Benchmark for rutile ZnF2

### Density
| source | value | notes |
|---|---|---|
| measured | 4.9 g/cm³ | tetragonal |
| r2SCAN0 | 5.04 g/cm³ | calculated |
| r2SCAN+rVV10 | 5.02 g/cm³ | calculated |
| PBE | 4.69 g/cm³ | calculated |
| r²SCAN | 4.96 g/cm³ | calculated |
| PBEsol | 4.928 g/cm³ | calculated |
| HSE06 | 4.86 g/cm³ | calculated |

### Poisson's ratio
| source | value | notes |
|---|---|---|
| measured | 0.334 | rutile, 296 K, Hill average from single-crystal elastic constants, ultrasonic pulse |
| measured | 0.341 | rutile, 298 K, Hill average of single-crystal constants, ultrasonic pulse |
| r2SCANh | 0.354 | calculated |
| PBE+D3 | 0.353 | calculated |
| PBE | 0.343 | calculated |
| revPBE+D3 | 0.355 | calculated |
| PBE0 | 0.341 | calculated |
| BEEF-vdW | 0.335 | calculated |
| RPBE | 0.326 | calculated |
| revTPSS | 0.348 | calculated |
| PBEsol | 0.357 | calculated |
| HSE06 | 0.34 | calculated |
| r²SCAN | 0.358 | calculated |
| rev-vdW-DF2 | 0.352 | calculated |
| OFR2 | 0.383 | calculated |
| LDA | 0.376 | calculated |

### Grüneisen parameter at 300 K
| source | value | notes |
|---|---|---|
| measured | 0.97 | - |
| measured | 1.018 | rutile, 298 K |
| PBEsol | 0.738 | calculated |